At the HSE06 level, monoclinic Nb$_{2}$Ti$_{6}$La$_{5}$Li$_{3}$O$_{26}$ in No. 3 shows a theoretical least direct gap of 3.78 eV and a theoretical band gap with spin-orbit coupling of 3.66 eV.

At the r²SCAN+rVV10 level, trigonal PdBa$_{6}$Te$_{3}$ in No. 164 shows a volume of 47.1 Å³ per atom.

At the HSE06 level, orthorhombic MgK$_{2}$SiO$_{4}$ in No. 29 shows a theoretical band gap of 5.99 eV.

At the r²SCAN level, orthorhombic SnSr$_{3}$S in No. 62 shows a volume of 35.6 Å³ per atom.

At the HSE06 level, ZnTaWN3 in R3m shows a theoretical least direct gap of 0.16 eV.

According to r²SCAN+rVV10, CsCuAuVTe4 in Pna21 has a net moment of 0.00 μB per atom.

According to Boltzmann equation in r²SCAN+U, monoclinic PtCu$_{2}$Y$_{2}$SrBa$_{2}$O$_{10}$ in No. 12 (remark: without scattering by spins) has a ratio of the best direction's lattice thermal conductivity to the worst's at 300 K by the Boltzmann equation in r2SCAN+U of 1.53, a lattice thermal conductivity in its worst direction at 300 K by the Boltzmann equation in r2SCAN+U of 2.93 W/(m K) and a mean lattice thermal conductivity in r2SCAN+U at 300 K of 3.87 W/(m K).

According to r²SCAN, tetragonal NiMnSi$_{4}$ in No. 123 has a volume of 13.4 Å³ per atom.

At the r²SCAN level, monoclinic CdRhBa$_{2}$ in No. 11 shows a net moment of 0.00 μB per atom.

At the r²SCAN+rVV10 level, the (10$\bar{1}$0) facet of AuMo$_{3}$Te$_{3}$ in P6$_{3}$/m shows a work function of 4.47 eV.

At the HSE06 level, Ag$_{2}$BeSiO$_{4}$ in C222$_{1}$ (remark: or more) shows a least vertical distance from the electrons' band to the next, near its edge, in HSE06 of 3 eV.

According to HSE06, InAl2Sb3 in Amm2 has a theoretical band gap of 1.35 eV.

At the r²SCAN+U with independent particles and r²SCAN+U's gap level, Fe5O6 in P21 (gap: own, wavelength: 589, thickness: 30) shows a spread of the onset of absorption between polarisations of 0.00 eV, an absorption coefficient at 589 nm of 3.84 per μm, a limiting solar efficiency of a film 30 nm thick of 13.5 % and an electronic permittivity by independent particles of 6.46.

According to r²SCAN0, orthorhombic ordered Ge$_{0.75}$Si$_{0.25}$O$_{2}$ in No. 65 has a theoretical band gap of 6.15 eV.

At the r²SCAN+rVV10 level, orthorhombic ZnHgAsI in No. 33 shows a net moment of 0.00 μB per atom.

At the r²SCAN, with independent particles level, rhombohedral SnRhRu$_{3}$Sc$_{3}$ in No. 166 shows a film's extinction coefficient k at 365 nm of 2.42 and a film's refractive index n at 365 nm of 3.73.